First-principles data

Within r²SCAN, Os dissolved in tungsten monocarbide [No. 187] (chemical potentials bounded by the elemental phases or spontaneous vacancy formation, competing compounds not considered) (remark: this method missed its lab check; this route is in doubt) is found to have a W-rich equilibrium activation enthalpy of diffusion via V_C, with its most stable site as the zero of energy of 11.92 eV and a C-rich equilibrium activation enthalpy of diffusion via V_C, with its most stable site as the zero of energy of 13.30 eV.